Q: What does DD-PBE0 on HSE06 geometries give for Cd on Ga's site next to Mg on Ga's site in wurtzite GaN in P63mc (charge 0, spin 1, about Cs symmetry, nucleus: Ga with 4 N at 1.92 to 1.94 Å, 1.92 Å from the atom with the most spin, mean of 2 alike)?
A: The nuclear quadrupole coupling constant (NQCC) of gallium-69 is 7.76 MHz and the spin density integrated over the atom's Voronoi cell is -0.005 electrons.

Task: estimate the DD-PBE0 on HSE06 geometries result for Mo substituting for Ga (MoGa) in beta-gallium sesquioxide in C2/m (charge +1, spin 1, on the Ga site with 6 O at a mean 2.00 Å, about C1 symmetry, nucleus: Ga with 4 O at 1.82 to 1.87 Å, 3.4 Å from the atom with the most spin) (remark: the sign means little, as η is near 1).
Answer: nuclear quadrupole coupling constant (NQCC) of gallium-69 -22.8 MHz